DFT results

Crystal & Space group & System & Theory & Remark & Principal ¹⁷O hyperfine value (smallest in size) [MHz] & Principal ¹⁷O hyperfine value (middle in size) [MHz] & Principal ¹⁷O hyperfine value (largest in size) [MHz] & Core-polarization part of the isotropic ¹⁷O hyperfine coupling [MHz] \\
\hline
HfO2 & Pca21 & Zr on Hf's site next to interstitial O, charge +1, spin 1/2, about C1 symmetry, nucleus: O with 2 Hf at 2.06 to 2.10 Å and 1 Zr at 2.18 Å, 3.4 Å from the atom with the most spin & DFT-HSE06 & this charge is never the stable one; the electron may be partly the host's own & -0.33 & -0.38 & -11.8 & 3.02 \\
β-gallium oxide & - & Ge–O complex (Ge$_{\mathrm{Ga}}$–O$_{\mathrm{i}}$), charge 0, spin 1/2, on the Ga site with 4 O at a mean 1.84 Å, about C1 symmetry, nucleus: O with 1 Ge at 1.80 Å and 2 Ga at 1.92 to 1.94 Å, 2.47 Å from the atom with the most spin & DFT-HSE06 & this charge is never the stable one & -4.56 & -4.65 & -20.2 & 3.81 \\
monoclinic zirconia & - & Ta–Y complex (Ta$_{\mathrm{Zr}}$–Y$_{\mathrm{Zr}}$), charge -1, spin 1/2, about C1 symmetry, nucleus: O with 1 Ta at 2.03 Å and 2 Zr at 2.09 to 2.15 Å, 2.03 Å from the atom with the most spin & DFT-HSE06 & - & -1.32 & 6.00 & 8.06 & 0.19 \\
cubic yttrium oxide & - & Ca–Zr complex (Ca$_{\mathrm{Y}}$–Zr$_{\mathrm{Y}}$), charge -1, spin 1/2, on the Y site with 6 O at a mean 2.28 Å and the Y site with 6 O at a mean 2.28 Å, about C1 symmetry, nucleus: O with 1 Zr at 2.17 Å, 2 Y at 2.26 to 2.35 Å and 1 Ca at 2.44 Å, 2.17 Å from the atom with the most spin & DFT-HSE06 & - & -12.5 & -12.6 & -17.9 & 1.00 \\